Computed values

| crystal | space group | case | theory | density of states within about 0.4 eV of the Fermi energy [states/eV per atom] |
|---|---|---|---|---|
| PbAgCs2Cl6 | #139 | neutral Pb monovacancy, simulation box of 40 atoms | DFT-r2SCAN | 0.176 |